Calculated properties

compound & space group & system & functional & mean distance to the nearest neighbour [Å] & distance between the film's outermost nuclei [Å] & shortest distance between two atoms [Å] \\
\hline
Rh3Ni2 & C2/m & (100) surface, 7.5 Å film & DFT (PBE) & 2.538 & 6.493 & 2.512 \\
AgIn2 & P-3m1 & (10-11) surface, 13.4 Å film & DFT (PBE) & 2.864 & 12.94 & 2.798 \\